First-principles data

When the reaction SiH2(NEt2)2 → SiH2(NEt2)* + NEt2* (dissociative adsorption) on bare monoclinic HfO2(-111) (1.31 nm² supercell) is calculated with r2SCAN+rVV10, the transition-state Bader charge of the reacting Hf atom is 2.71 e, the transition-state Bader charge of the reacting O atom is -1.54 e, the transition-state Bader charge of the reacting Si atom is 3.03 e and the transition-state Bader charge of the reacting N atom is -1.24 e.